When MgTa2S4 (space group Imm2) (at 4 GPa) is calculated with DFT (LDA) (remark: doubtful: the gap is so narrow that the bands may be crossed or inverted), the theoretical energy band gap is 0.10 eV.
When In₄AlP₄Sb (space group #160) (-1% uniaxial deformation along [0001]) is calculated with mBEEF, the volume per atom is 26.1 Å³ per atom.